DFT results

LaIn3Se6 [P21/m] by r2SCAN+rVV10 -> elastic constant C46 0.1 GPa
ScZn₂Sn₂ [Cmcm, #63] by r²SCAN -> DOS(E_F) 0.26 per eV per atom
Ti₃Co₂Ir [P4/mmm, #123] by r²SCAN -> interband imaginary permittivity ε″ at 3 eV 25, interband imaginary permittivity ε″ at 5 eV 12
NaS₃ [P2₁/c, #14] by r²SCAN -> average Bader volume of Na 9.8 Å3, average Bader volume of S 29.2 Å3
Ca₂ScCrO₆ [P2₁/c, #14] by r2SCAN+U -> elastic constant C11 267 GPa, elastic constant C12 131 GPa, elastic constant C13 115 GPa, elastic constant C22 278 GPa, elastic constant C23 108 GPa, elastic constant C33 282 GPa
Y₆BiSe₄ [Cmcm, #63] by r2SCAN+rVV10 -> Y–Se nearest-neighbor distance 2.78 Å, Y–Bi nearest-neighbor distance 3.10 Å
Ba₂Zn₅Al₃ [P-4m2, #115] by r²SCAN -> elastic constant C11 97.2 GPa, elastic constant C12 14.1 GPa, elastic constant C13 40.7 GPa, elastic constant C33 70.2 GPa, elastic constant C44 32.2 GPa, elastic constant C66 14.2 GPa
Cs₃Rb₂UO₆ [C2/m, #12] by r²SCAN -> total DOS at the Fermi energy calculated with SOC 0.36 per eV per atom